Simulation summary

crystal  space group  system  method  calculated E_g [eV]
Hf3Ir2CuAl3  P-62m  (10-10) surface, 18.6 Å film  DFT-HSE06  0.00
RuCu2Al6  P-3m1  (0001) surface, 10.2 Å film  optB88-vdW  0.00
barium fluorotitanate  -  (11-20) surface slab, t ≈ 7 Å, outermost F atoms replaced with Cl  DFT-HSE06  4.17
Sr3IrN3(0001) slab  #176  slab thickness = 13.1 Å  DFT-HSE06  0.00
Co8P8Te5Se3  #1  -  DFT-PBEsol  0.28
IrPt8(001) slab  #139  slab thickness = 7.8 Å  DFT-PBEsol  0.00
TaCu5(110) slab  #123  slab thickness = 7.7 Å  DFT-HSE06  0.00
Cd3Hg2S2Te3  Cm  (010) surface, 6.6 Å film  DFT-HSE06  2.03